{"compound": "MoCu3AsSe3", "space_group": "Cm, No. 8", "method": "r2SCAN", "elastic shear modulus [GPa]": 25, "elastic modulus (E) [GPa]": 64}
{"compound": "Be2Si3CN4", "space_group": "Cmc2_1, No. 36", "method": "HSE06", "formation energy per atom [eV atom⁻¹]": -1.07}